Compound; Case; Method; Remark; Result
second transition state in the aqueous cleavage of the Ge-O bond of Ge(OH)3-OSiH3 (a cluster model of SiGe's oxide) by HF2⁻ with NH4⁺; "3 further explicit waters, etchant at 1 mol/L, its parts already together, associative path; at this point: H transfer"; B3LYP-D4/C-PCM; -; "internuclear distance of the scissile Ge–O bond to the leaving group 1.969 angstrom; absolute value of the imaginary frequency 31 cm⁻¹"
OH-terminated α-cristobalite SiO2(101) with 4.9 single Si-OH groups per nm²; "band of the bend of OH bonded to Si (mixed with the Si-O stretch of OH bonded to Si; motion of the slab's own bonds; 2 modes per cell) at the reacting site after the step O-Hf(C5H5)(NMe2)2* → O-HfH(C5H5)(NMe2)* + MeN=CH2 (earlier: HfCp(NMe2)3 binds at O-H and loses NMe2 as HNMe2), 1.6 nm² per periodic cell"; PBEsol; "not checked against measurements; the product may have lower forms"; surface-normal component of the infrared intensity per cell 3.2 km/mol
the gas-phase dissociation PhEt⁺ → CH2Ph⁺ + CH3; parent molecule: ethylbenzene; ωB97M-V//ωB97X-D3(BJ); not checked against measurements; dissociation energy (T = 0 K) 1.92 eV
DEA reaction of an isolated Ir(NH3) molecule yielding Ir⁻ and neutral NH3; -; r²SCAN-D4//ωB97X-D3(BJ); not checked against measurements; reaction threshold energy from thermochemistry at 0 K -0.56 eV
hydroxylated m-HfO2(-111) with 2.3 terminal and 2.3 bridging OH groups per nm²; "reaction O-Hf(NEt2)3* + H2O → O-Hf(NEt2)2(OH)* + HNEt2 (co-reactant's ligand exchange; following O-H* + Hf(NEt2)4 → O-Hf(NEt2)3* + HNEt2; the grafted Hf is bonded to two O of the surface), in-plane supercell area 1.31 nm²"; HSE06-D3(BJ)//r²SCAN+rVV10; not checked against measurements; "pre-reaction adsorption energy, negative when bound -1.20 eV; ΔE_rxn from the separated reactants to the separated products -1.06 eV; reaction energy excluding product desorption (separated reactants to adsorbed products) -0.27 eV"
amorphous mixed oxide of indium, gallium and zinc in the atomic proportions 1:1:4; "Zn atom (bonded to 4 O; 3.84 Å from the defect) at interstitial H (charge -1; as a hydroxyl; nearest metals Zn at 2.4 Å, Zn at 2.5 Å, Ga at 2.5 Å, Ga at 2.8 Å and In at 3.2 Å)"; HSE06 on r²SCAN geometries; "such values missed their lab check; a learned potential made the glass; it may ionize in a larger cell; metals trap two of the electrons, and in HSE06 such forms are almost never as stable as charge +1; includes a lasting rearrangement of the glass"; C_Q(⁶⁷Zn) 40.3 MHz
InGaZnO4 (amorphous); "Zn atom (neighbours O at 1.94, 1.95 and 2.02 Å; H at 1.66 Å; nearest metal Zn at 2.93 Å; 1.66 Å from the defect) at an O vacancy holding two H (charge 0; as two H on metals; the missing O was bonded to 3 In and 1 Zn; nearest metals In at 2.1 Å, In at 2.3 Å, Zn at 2.3 Å, In at 2.4 Å and Zn at 2.9 Å)"; HSE06 ΔSCF on r²SCAN geometries; "not checked against measurements; a learned potential made the glass; includes a lasting rearrangement of the glass"; ΔBE(Zn 2p) relative to the Zn mean in the defect-free film 0.16 eV
e + GaH(OH) → OH + GaH+ + 2e (dissociative ionization, gas phase); -; r²SCAN-D4//ωB97X-D3(BJ); not checked against measurements; reaction threshold energy from thermochemistry at 0 K 11.44 eV